First-principles data

At the PBEsol level, (Bi, F) co-doped rutile TiO2 with 1 Bi replacing Ti and 1 F replacing O in 8 formula units (lowest-energy configuration found, relaxed to zero stress, space group Cm) (remark: not checked against measurements) shows a frequency of the lowest optical mode at Γ in the 24-atom cell without LO-TO splitting of 56 cm-1 and a highest optic-mode wavenumber at the Brillouin-zone centre (cell of 24 atoms, LO–TO splitting omitted) of 812 cm-1. According to r2SCAN, an O atom (bonded to 2 In and 2 Zn; 3.30 Å from the defect) at an O vacancy (charge +2; the missing O was bonded to 3 In and 1 Ga; nearest metals In at 2.0 Å, Ga at 2.2 Å, In at 2.4 Å, In at 2.8 Å and Zn at 3.5 Å) in low-density a-InGaZnO4 model with ρ = 4.75 g·cm⁻³ (remark: such values missed their lab check; a learned potential made the glass; the sign means little, as η is near 1) has a ¹⁷O quadrupole coupling C_Q (eQV_zz/h) of -2.40 MHz and an electric-field-gradient (EFG) asymmetry η of 0.97. At the binary-encounter-Bethe (BEB) theory on Hartree-Fock orbitals with an ωB97M-V threshold level, gaseous YF (name: yttrium monofluoride) (remark: not checked against measurements; Hartree-Fock's electronic state may differ from DFT's) shows a rate coefficient for ionization by electron impact (Maxwell–Boltzmann distribution, k_BT_e = 2 eV) of 2.2e-15 m³/s, a rate coefficient for ionization by electron impact (Maxwell–Boltzmann distribution, k_BT_e = 3 eV) of 8.6e-15 m³/s, a rate coefficient for ionization by electron impact (Maxwell–Boltzmann distribution, k_BT_e = 5 eV) of 2.9e-14 m³/s and a rate coefficient for ionization by electron impact (Maxwell–Boltzmann distribution, k_BT_e = 10 eV) of 8.2e-14 m³/s. At the r2SCAN level, an O atom (bonded to 4 Ga; 2.88 Å from the defect) at an O vacancy holding two H (charge +2; as one H on metal and a hydroxyl; the missing O was bonded to 3 Ga; nearest metals Ga at 1.8 Å, Ga at 1.9 Å, Ga at 2.4 Å, Ga at 3.1 Å and Ga at 3.5 Å) in glassy Ga2O3 (remark: such values missed their lab check; a learned potential made the glass) shows a ¹⁷O quadrupole coupling C_Q (eQV_zz/h) of -1.85 MHz and an electric-field-gradient (EFG) asymmetry η of 0.34. According to r2SCAN, vacancy-assisted Na migration in molybdenum [Im-3m, cubic] (substituting for Mo, as a complex with a vacant Mo site) has a Bader atomic charge of sodium in the transition-state configuration of 0.71 e, a local magnetic moment on Na in the transition state of 0.0 Bohr magnetons, a V_rel (saddle point) of -3.8 Å3 and a d_min(Na-Mo) at the TS of 2.74 angstrom. At the HSE06 on r2SCAN geometries level, an In atom (bonded to 6 O at 2.05 to 2.26 Å) in amorphous In-Zn mixed oxide with a molar In-to-Zn ratio of 1:1 (undefected host, quenched structure no. 4) (remark: such values missed their lab check, which had only other elements; a learned potential made the glass) shows a C_Q(¹¹⁵In) of -200 MHz. At the r2SCAN level, a pair of substitutional tungsten (replacing copper) and interstitial oxygen atoms in copper [Fm-3m, cubic] (3.11 Å pair in a 108-site cell, 3 host atoms common to both first shells, O–Cu coordination number 6) (remark: not checked against measurements) shows an Eb (positive if bound) of -0.215 eV. According to RPBE//rev-vdW-DF2, the reaction SiH2Cl2* → SiH2Cl* + Cl* on Si-terminated C54-TiSi2(111) precovered with 8.8 Br per nm² (1.36 nm² cell) (remark: the layer has a lower arrangement that the search missed; the surface itself rearranges; counts from the reactant's rearranged layer; the top may be too high, as its layer is in a higher form than the reactant's; the search may have missed a lower arrangement of the layer; may include a further rebuilding of the surface; the layer is metastable; only an estimate, as no saddle converged; it binds differently on the clean surface; the clean surface's value is doubtful) has a ΔEa,app (covered − clean), with gas-phase reference states of 3.66 eV. At the optB88-vdW//rev-vdW-DF2 level, the reaction WO2Cl2* + Si* → WO2Cl* + SiCl* on Si-terminated tetragonal WSi2(112) (remark: this method puts whole depositions too far uphill) shows a reaction energy for separately adsorbed reactants and products of -0.26 eV. At the HISS level, the vacancy–Nb complex (VO–NbHf) in monoclinic hafnium oxide (O site with Hf coordination number 4 and average bond distance 2.20 Å, supercell moment 1 μB for charge -2, 2 μB for charge -3, metastable atomic arrangement for charge -3) (remark: this method missed its lab check) shows a (2−/3−) CTL above the VBM of 6.52 eV and a (2−/3−) CTL below the CBM of 0.06 eV. At the B3LYP-D4/C-PCM level, the first transition state in the aqueous cleavage of the Si-O bond of Si(OH)3-OC2H5 (a cluster model of deposited SiO2) by HF2⁻ (3 further explicit waters, etchant at 1 mol/L, associative path; at this point: Si-F forms and H transfer) shows a distance between the central Si and the leaving O of 1.678 angstrom, an abs(ν_imag) of 137 cm-1, a Si···F distance for the bond being formed of 2.136 angstrom and an angle between the forming bond and the leaving-group bond of 178 degrees. At the ωB97X-D3(BJ) level, gaseous AlCl2(OH2)⁻ (singlet, in loosely held pieces, anion of: aquadichloroaluminium) shows a shortest Al–Cl interatomic distance of 2.288 angstrom and a d(Al–O) of 4.379 angstrom. According to CCSD(T)//PBE0-D3(BJ), the gas-phase reaction ScEt3 → ScEt2 + Et (remark: not checked against measurements) has a BDE at 298 K of 299.5 kJ mol⁻¹. At the r2SCAN on r2SCAN+rVV10 geometries level, a C atom (in C2H5Al; bonded to 2 H, C and Al) of the adsorbed product of the step O-H* + O-AlEt2* → (O)2AlEt* + C2H6 (earlier: AlEt3 monomer binds at O-H and loses Et as C2H6) on hydroxylated α-Al2O3(0001) slab carrying 15.3 bridging OH groups per square nanometer of surface (0.73 nm⁻² coverage) (remark: the product may have lower forms) shows a Bader atomic charge q(C) in the electronic ground state of -0.62 e, a C Bader charge (core-hole state, incl. hole charge) of -1.31 e and an adsorbate Bader electron gain in the core-hole state (overstates charge transfer) of 0.11. At the HSE06 ΔSCF level, an O atom (bonded to 2 Si at 1.61 to 1.67 Å with an angle of 139°; 1.6 Å from the defect's centre; at the Si/SiO2 interface at the channel's lower face) at a Si dangling bond (backed by two Si and one O) (charge +1; 0.9 Å into the Si from the Si/SiO2 interface at the channel's lower face) in a stack of Si(001)/SiO2/Al2O3 stack (remark: atoms' shifts narrowly missed their lab check; one small model of the interface) shows an O 1s CLS vs. the average BE in the interior of the defect-free a-SiO2 layer atop the channel of -0.50 eV. According to transition-state theory on RPBE with r2SCAN+rVV10's prefactor, a single Ru adatom on one layer of pseudomorphic Pt on Ir(111) (remark: not checked against measurements; the added element's arrangement is assumed) has a hopping rate per path in the easiest direction at 25 °C of 4.6e+09 s⁻¹, a hopping rate per path in the easiest direction at 100 °C of 1.5e+10 s⁻¹ and a hopping rate per path in the easiest direction at 250 °C of 6e+10 s⁻¹. At the B2GP-PLYP-D3(BJ)//ωB97X-D3(BJ) level, gaseous BCl3(AsH3) (name: (arsine)trichloroboron) (remark: not checked against measurements; DFT may falsely share the charge between the ion's pieces) shows an AIE (cation is a loosely bound fragment complex) of 9.12 eV. According to scalar-relativistic LDA, an isolated neutral C–Kr atom pair (collision: head-on, energy: CM frame, electronic state: lowest found) (remark: not checked against measurements) has an internuclear separation at closest approach for E = 1000 eV of 0.3854 angstrom and an internuclear separation at closest approach for E = 3000 eV of 0.2375 angstrom. At the r2SCAN+rVV10 level, a lone Mo adatom on suspended monolayer graphene with a Stone-Wales defect (remark: this method missed its lab check) shows an E_bind at the most favourable binding site, free-atom reference, positive when bound of 1.60 eV, an ETS − E_free atom for penetration through the sheet of 1.38 eV, a most favourable site energy per Mo atom relative to bulk Mo of 4.39 eV, an energy at the through-sheet saddle point with respect to bulk molybdenum of 7.37 eV, an energy at the global minimum site vs. adatom on the pristine sheet of -1.31 eV and an energy at the through-sheet saddle point with respect to an adatom on the defect-free sheet of 1.67 eV. According to r2SCAN+rVV10, a C atom (bonded to 2 H, C and Al; one of 3 alike) of intact adsorbed AlEt3 on (0001) face of beta-Si3N4 bearing 6.0 NH2 and 6.0 NH species per square nanometre (0.67 nm⁻² coverage) has a C-H bond distance of 1.10 angstrom, an internuclear distance of the carbon-carbon bond of 1.54 angstrom, a C-Al bond distance of 1.99 angstrom and a vertical position with respect to the top non-H surface atom prior to adsorption of 2.6 angstrom. At the RPBE level, atomic Cl adsorbed on bare Ag(111) (coverage 0.87 per nm²) shows a closest bonding distance of adsorbate Cl to surface Ag of 2.70 angstrom. At the r2SCAN+rVV10 level, t-HfO2:Sc (P42/nmc) with 6.25% Sc on the cation sublattice and 1.56% charge-compensating V_O on the O sublattice (εxx = εyy = -2% referred to the polar phase's (111) plane, this phase's own lowest-energy orientation, one SQS realization, Hf30Sc2O63) (remark: the tetragonal cell is distorted, and is tetragonal only on average) shows an average AIM (Bader) charge of Sc of 2.13 e, an average AIM (Bader) charge of Hf of 2.73 e and an average AIM (Bader) charge of O of -1.37 e. According to r2SCAN + Boltzmann transport with a constant mean free path, Ca2Pd2In [C2/c] (r2SCAN structure, axes b < c < a) (remark: this method missed its lab check; the mean Hall coefficient's sign depends on the scattering that is assumed; the bands' parts of the mean Hall coefficient nearly cancel, so unequal scattering could change even its sign) has an ordinary RH at 295 K (low-field limit, directional average, negative if electron-like) of 1.04 ×10⁻¹⁰ m³/C. At the r2SCAN+rVV10//rev-vdW-DF2 level, NH2(ad) on a Ru(0001) slab preloaded with 1.9 acac ligands per nm² (1.59 nm² cell, acac: acetylacetonate) (remark: the same calculation in rev-vdW-DF2 missed its lab check on clean surfaces) shows a formation energy relative to NH3(g) and H2(g) of -0.78 eV. At the LAK on r2SCAN geometries level, 4H-SiC (P63mc) with In on 2.78% of the Si sites (1.3×10²¹ cm⁻³) (periodic array of neutral dopants, site beside 4 C (hexagonal), at the undoped r2SCAN lattice, site symmetry 3m, no spin-orbit coupling) (remark: not checked against measurements; another form is close in energy, and other methods may prefer it; its carriers are neither clearly free nor bound) shows a dopant-induced CB edge shift (host-core reference) of 0.074 eV, a band-unfolding weight of the CBM state of 97 %, an indium character of the conduction band edge of 1.5 % and a CB edge exchange splitting (minority spin minus majority spin) of 0.005 eV. According to scalar-relativistic ωB97M-V, an isolated pair of neutral Mn and Ge atoms (lowest electronic state found, classical scattering by the repulsive part of the potential, by centre-of-mass energy) (remark: not checked against measurements) has a σMT(E = 100 eV) of 3.67 Å², a σMT(E = 300 eV) of 2.24 Å², a σMT(E = 1000 eV) of 1.15 Å² and a σMT(E = 3000 eV) of 0.587 Å². At the ωB97M-V//ωB97X-D3(BJ) level, gaseous WF(OH) (name: fluoro(hydroxo)tungsten) (remark: not checked against measurements) shows a negative-ion vertical detachment energy of 1.14 eV. At the RPBE-D3//r2SCAN+rVV10 level, Cl2 adsorbed on H-terminated Ge(100)-(2×1) with one H per dimer atom (intact molecule, surface coverage 0.78 nm^-2) (remark: not checked against measurements; at best metastable, as a reacted form is lower in r2SCAN+rVV10) shows an E_slab+ads − E_slab − E_ads,free of -0.29 eV. According to ωB97M-V//ωB97X-D3(BJ), electron-impact ion-pair formation from gas-phase SiHCl2 giving SiCl2⁺ and H⁻ (remark: not checked against measurements) has a thermochemical threshold at 0 K of 10.71 eV. According to RPBE//rev-vdW-DF2, the reaction CH3NCHC(CH2)OH* → CH3NCHC(CH2)O* + H* on Ni-terminated δ-Ni2Si(100) (axes b < a < c) (remark: not checked against measurements) has a reaction energy for separately adsorbed reactants and products of 0.04 eV. According to PBE0-D3(BJ)//ωB97X-D3(BJ), the gas-phase EI fragmentation ReF2 + e⁻ → [ReF]⁺ + F + 2e⁻ (remark: not checked against measurements) has a thermochemical threshold at 0 K of 13.51 eV. According to PBEsol, ytterbium-doped ZrO2 in the polar Pca2_1 phase, Yb on 12.5% of cation sites with compensating V_O on 3.12% of O sites (0 GPa, Zr28Yb4O62 quasirandom supercell, single configuration) (remark: not checked against measurements) has a unit-cell edge length a of 5.244 angstrom, a unit-cell dimension along the b axis of 5.089 angstrom and a cell parameter c of 5.115 angstrom.